Compound; Space group; Method; Calculated band gap [eV]
CuKSe; P6₃/mmc; HSE06 hybrid DFT; 1.35
Mg₂Ca₃Sb₂Te₂; R3̄m; DD-RSH-CAM with spin-orbit coupling; 1.79